{"compound": "Hf2FeAl", "space_group": "P4/mmm, tetragonal", "method": "DFT (r2SCAN)", "imaginary part of the interband dielectric function at 3 eV": 24, "imaginary part of the interband dielectric function at 5 eV": 10}
{"compound": "Sc5Ni2Ru", "space_group": "I4/mcm, tetragonal", "method": "DFT (r2SCAN)", "imaginary part of the interband dielectric function at 3 eV": 18, "imaginary part of the interband dielectric function at 5 eV": 6.6}
{"compound": "Hf3CoAl3Ge2", "space_group": "P-62m, hexagonal", "method": "DFT (r2SCAN)", "imaginary part of the interband dielectric function at 0.5 eV": 44, "imaginary part of the interband dielectric function at 0.75 eV": 25, "imaginary part of the interband dielectric function at 1 eV": 21, "imaginary part of the interband dielectric function at 1.25 eV": 23, "imaginary part of the interband dielectric function at 1.5 eV": 21, "imaginary part of the interband dielectric function at 2 eV": 24}
{"compound": "Ni2InP", "space_group": "Pmmn", "method": "DFT (r2SCAN)", "imaginary part of the interband dielectric function at 3 eV": 13, "imaginary part of the interband dielectric function at 5 eV": 9.0}
{"compound": "CsH2Te", "space_group": "Cmcm, orthorhombic", "method": "r2SCAN+rVV10", "imaginary part of the interband dielectric function at 0.5 eV": 0.00, "imaginary part of the interband dielectric function at 0.75 eV": 0.00, "imaginary part of the interband dielectric function at 1 eV": 0.00, "imaginary part of the interband dielectric function at 1.25 eV": 0.00, "imaginary part of the interband dielectric function at 1.5 eV": 0.00, "imaginary part of the interband dielectric function at 2 eV": 0.25}
{"compound": "Ho3Os", "space_group": "Pnma", "method": "DFT (r2SCAN)", "imaginary part of the interband dielectric function at 3 eV": 16, "imaginary part of the interband dielectric function at 5 eV": 6.6}
{"compound": "Rh4ZnAl3", "space_group": "Pmmm, orthorhombic", "method": "DFT (r2SCAN)", "imaginary part of the interband dielectric function at 3 eV": 13, "imaginary part of the interband dielectric function at 5 eV": 4.5}
{"compound": "Ca2MgNi4Ge3", "space_group": "P-4m2, tetragonal", "method": "DFT (r2SCAN)", "imaginary part of the interband dielectric function at 3 eV": 7.1, "imaginary part of the interband dielectric function at 5 eV": 5.5}